Simulation summary

The etch step (*Si)2(*SiH)SnH + HCl(g) → (*Si)2SnHCl + *SiH2 (HCl breaking the Sn-Si dimer bond; Sn in place of the reacting Si atom) on (100) silicon with a 2×1 dimer reconstruction and every dimer atom singly H-terminated (simulation cell of 1.18 nm²) was studied in transition-state theory on r2SCAN+rVV10 (remark: this method missed its lab check on barriers), where its common logarithm of the rate in s⁻¹ per empty site for crossing the barrier from the gas at 1 Torr and 25 °C equals -13.4, its common logarithm of the rate in s⁻¹ per empty site for crossing the barrier from the gas at 1 Torr and 250 °C equals -6.2, its common logarithm of the rate in s⁻¹ per empty site for crossing the barrier from the gas at 1 Torr and 600 °C equals -2.3 and its log10(k/s⁻¹) for barrier crossing from the adsorbed state at 25 °C equals -6.9.